Computed values

| Formula | Symmetry | Case | Theory | Remark | Result | experiment |
|---|---|---|---|---|---|---|
| scandium aluminate | R3 | R3 ordering, 62% unlike pairs | MACE-MPA-0 (machine-learned potential) | - | formation enthalpy -3.35 eV per atom | - |
| TiCo | Pm-3m | - | DFT-PBEsol | not the ground state | density of states within about 0.2 eV of the Fermi energy 1.066 states/eV per atom; average Fermi velocity 3.224 10⁵ m/s; largest local spin magnetic moment μ_spin 0.750 μ_B | - |
| Gd2SeP | R-3m | +1.5% biaxial strain in the (0001) plane | PET-OMat-S (machine-learned potential) | - | energy relative to the unstrained structure 3.956 meV atom⁻¹; mean biaxial stress (tension positive) 1.718 GPa | - |
| Ge2O6Sn | C2 | - | DFT-PBEsol | doubtful | m_h* (harmonic average over directions) 5.234 m_0 | - |
| O8PbRu3 | Cmmm | (001) plane strained biaxially by -1.5%, remaining dimensions unchanged | DFT-r2SCAN | - | density of states within about 0.4 eV of the Fermi energy 0.558 states/eV per atom | - |
| AlCo6P4 | P-6m2 | - | PET-OMat-S (machine-learned potential) | - | atomic volume 11.2 Å³/atom | - |
| BAs | P63mc | on the lattice of BP | GFN1-xTB (tight binding) | - | lowest ω_opt(Γ) (< 0 if imaginary) 120.7 1/cm | - |
| Al3AsGa2P4 | Imm2 | - | DFT-r2SCAN | - | m_h* (harmonic average over directions) 0.290 m_0 | - |
| ordered Cd0.5Zn0.5O | Pmc21 | - | DFT-PBE | doubtful: the gap is so narrow that the bands may be crossed or inverted | computed lowest direct bandgap 0.090 eV | - |
| WMoTe4 | - | sheet | HSE03 | - | computed E_g 1.51 eV | - |
| ordered AlP0.5As0.5 | R3m | - | DFT-PBEsol | - | m_h* (harmonic average over directions) 0.279 m_0; Hill-averaged shear modulus G_H 42.50 GPa; isotropic Young's modulus in the Voigt–Reuss–Hill (VRH) scheme 108.2 GPa; single-crystal elastic constant C11 144.2 GPa; single-crystal elastic constant C12 51.21 GPa | - |
| cinnabar (mercury sulfide) | - | - | DFT (LDA) | - | conduction-band effective mass 0.70 m_0 | HgS (sphalerite, F-43m): electron mass = 0.045 m_e |
| AsBiCd2Se6 | P31m | - | DFT-PBE | - | mass density 6.014 g/cm³; nearest-neighbor distance averaged over all atoms 2.673 Å; unit cell dimension a 6.705 Å; cell length c 6.967 Å; average Se-site bond length (first coordination sphere) 2.826 Å | - |
| AgLaO6SrTe | F-43m | - | MACE-MPA-0 (machine-learned potential) | without LO-TO splitting | highest optical phonon frequency at Γ 667 1/cm | - |
| beta-Ga2O3 | C2/m | - | PBE0@PBE | - | computed E_g 4.42 eV | band gap = 4.85 eV (β, approximate) |
| In2PCl | R3m | - | PET-OMAD-S+D3(BJ) (machine-learned potential) | without LO-TO splitting | highest optical phonon frequency at Γ 337 1/cm | - |
| Co3FeMnNi3 | P-4m2 | P = 12 GPa | DFT-PBEsol | - | density of states within about 0.2 eV of the Fermi energy 1.155 states/eV per atom; near-E_F spin polarization 12.72 %; largest local spin magnetic moment μ_spin 2.464 μ_B | - |
| AlCrO4Sr | C2 | - | PBE+U | - | formation enthalpy -2.84 eV per atom | - |
| bismuth oxyiodide | - | freestanding sheet, uniaxial strain of +3% parallel to the shortest primitive vector, no Poisson relaxation | LAK | - | ionization potential (IP) 6.54 eV | - |
| lutetium hafnate pyrochlore | - | - | DFT-PBE | - | atomic volume 12.7 Å³/atom | - |
| InTl | Imma | - | DFT (LDA) | - | formation enthalpy 0.02 eV per atom | - |
| AlGa2N3 | P3m1 | - | DFT (LDA) | - | formation enthalpy -1.13 eV per atom | - |
| Sc2Fe17C3 | R-3m | +1.2% uniaxial strain along [0001] | DFT-PBEsol | - | atomic volume 11.2 Å³/atom | - |
| Mg4N4Os | P-43m | - | DFT (LDA) | doubtful | largest local spin magnetic moment μ_spin 0.000 μ_B | - |
| BrINbO | - | freestanding sheet | DFT-PBEsol | - | EA 4.39 eV | - |
| Al3Co | R-3m | - | EAM (force field) | doubtful: it relaxed to a cell whose proportions differ from the given one's by over 8% | single-crystal elastic constant C44 36.13 GPa; Hill-averaged Poisson ratio 0.303; polycrystalline longitudinal elastic wave velocity v_l 5.997 km/s; polycrystalline transverse sound velocity 3.189 km/s; θ_D from elastic constants 428.8 K | - |
| Ga2LiNaTe4 | P-42c | - | PET-MAD-S 1.6 (machine-learned potential) | - | bulk modulus B 29 GPa | - |
| antimony trisulfide | R-3m | - | GW (G0W0@PBE) | - | computed lowest direct bandgap 0.404 eV | Sb2S3 (Pnma): smallest direct gap = 1.72 eV (single crystal, direct, optical absorption) |
| fluorite silica | - | - | DFT-PBEsol | - | formation enthalpy -1.73 eV per atom | SiO2 (phase not stated): formation enthalpy = -217.7 kcal/mol (298 K, crystalline) |
| titanium dioxide | Pnma | - | DFT-PBEsol | - | mass density 2.647 g/cm³; nearest-neighbor distance averaged over all atoms 1.848 Å; unit cell dimension a 5.986 Å; unit cell dimension b 3.770 Å; cell length c 8.882 Å; avg. NN distance at the Ti site (5 neighbors) 1.891 Å | TiO2 (tetragonal 4/mmm): density = 4250 kg/m³ (single crystal) |
| Al2AsGaSb2 | Imm2 | - | PET-OMat-S (machine-learned potential) | - | lowest ω_opt(Γ) (< 0 if imaginary) 64.32 1/cm | - |
| ordered Ge0.25Si0.75O2 | Pmmm | strained +1.5% in shear between [001] and [100] | rSCAN | - | computed E_g 4.69 eV | - |